With GGA-PBE, we obtain for AuAl2 (C1) with the Al-richness parameter set to 0.9 a scatter in the work function φ of 152 meV and an average surface stress f of 0.340 N/m.